{"formula": "diffusion of the pair of substitutional Pt and a vacancy on Ni sites along the Σ5 (310)[001] symmetric tilt grain boundary in CsCl-type NiAl", "xc": "RPBE", "remark": "not checked against measurements", "segregation energy from the same defect in bulk NiAl (negative if bound) [eV]": -0.46}